{"formula": "4H-SiC", "case": "S–O complex (S_C–O_C), 4H polytype, q = +1, S = 1/2, C(h)–C(h) sites, near-C1 symmetry", "xc": "PBEsol on HSE06 geometries", "remark": "probably depends on the cell's size; sensitive to the k-mesh", "integrated spin density summed over all C sites [electrons]": 0.25, "integrated spin density summed over all O sites [electrons]": 0.02, "integrated spin density summed over all S sites [electrons]": 0.03, "integrated spin density summed over all Si sites [electrons]": 0.69}